{"compound": "D019 Ti3Sn", "space_group": "P63/mmc", "method": "r2SCAN", "density of states within about 0.2 eV of the Fermi energy [states/eV per atom]": 1.028}
{"compound": "VTi2Si2C5", "space_group": "P3m1", "system": "+3% biaxial strain in the (11-20) plane", "method": "HSE06", "remark": "doubtful: the cells may be in different spin or electronic states, so their differences needn't come from the stated change", "density of states within about 0.2 eV of the Fermi energy [states/eV per atom]": 0.089, "spin polarization around the Fermi energy [%]": 98.99, "largest single-site spin moment (m_max) [μB]": 0.928, "total energy per atom referenced to zero strain [meV per atom]": 12.36, "mean biaxial stress (tension positive) [GPa]": 9.683}
{"compound": "VSe", "space_group": "P63/mmc", "method": "PBEsol", "remark": "not the ground state", "density of states within about 0.2 eV of the Fermi energy [states/eV per atom]": 0.966, "Fermi-surface average of vF [10⁵ m/s]": 2.248, "spin polarization around the Fermi energy [%]": 43.09, "largest single-site spin moment (m_max) [μB]": 1.815}
{"compound": "TaRuPt4", "space_group": "F-43m", "method": "LDA", "remark": "doubtful: the run may have ended in a false, metastable or unconverged electronic or spin state", "density of states within about 0.2 eV of the Fermi energy [states/eV per atom]": 1.072, "largest single-site spin moment (m_max) [μB]": 0.000}
{"compound": "MoRuCo", "space_group": "Amm2", "method": "PBEsol", "density of states within about 0.2 eV of the Fermi energy [states/eV per atom]": 0.989}
{"compound": "NiBiNO", "space_group": "P4/nmm", "system": "at 6 GPa", "method": "r2SCAN+rVV10", "density of states within about 0.2 eV of the Fermi energy [states/eV per atom]": 0.211}
{"compound": "Sn2Zr2O", "space_group": "P4/mmm", "method": "PBEsol", "density of states within about 0.2 eV of the Fermi energy [states/eV per atom]": 0.727}
{"compound": "Pt6ZnSb", "space_group": "P4/mmm", "system": "+1.2% biaxial strain in the (001) plane", "method": "TM", "density of states within about 0.2 eV of the Fermi energy [states/eV per atom]": 0.560}
{"compound": "BaVS3", "space_group": "Pm-3m", "method": "PBEsol", "density of states within about 0.2 eV of the Fermi energy [states/eV per atom]": 0.549, "spin polarization around the Fermi energy [%]": 19.47}
{"compound": "1T-NbTe2", "system": "-0.8% uniaxial strain along [11-20]", "method": "r2SCAN+D3(BJ)", "density of states within about 0.2 eV of the Fermi energy [states/eV per atom]": 0.614, "Fermi-surface average of vF [10⁵ m/s]": 4.667, "total energy per atom referenced to zero strain [meV per atom]": 0.509, "σ (uniaxial, tension positive) [GPa]": -0.757}
{"compound": "Pt2ZnAl2", "space_group": "P-3m1", "system": "at 8 GPa", "method": "r2SCAN+SOC", "density of states within about 0.2 eV of the Fermi energy [states/eV per atom]": 0.287}
{"compound": "CrAs2Se6", "space_group": "R3", "method": "HSE06", "density of states within about 0.2 eV of the Fermi energy [states/eV per atom]": 0.201, "spin polarization around the Fermi energy [%]": 98.48, "largest single-site spin moment (m_max) [μB]": 3.077}